SevenNet-0 (machine-learned potential) predicts that a neutral H interstitial defect in YSc₂Ga₂N₅ in R-3m (30-atom cell, from the pure elements) has a defect formation enthalpy ΔHf of 0.49 eV.
MACE-MPA-0 (machine-learned potential) predicts that a neutral O vacancy in sapphire (alumina) (40-atom cell, O-rich) has a defect formation enthalpy ΔHf of 7.99 eV.
PBE+D3(BJ) predicts that a neutral Ga-on-Al antisite defect (site 1 of 3) in Ga₃Al₃As₅Sb in P3m1 (36-atom cell, from the pure elements) (remark: doubtful: it includes the strain energy of another functional's geometry) has a defect formation enthalpy ΔHf of 0.22 eV.
r2SCAN meta-GGA predicts that a neutral H interstitial defect in spinel magnesium indium oxide in Fd-3m (28-atom cell, from the pure elements) has a defect formation enthalpy ΔHf of 1.82 eV.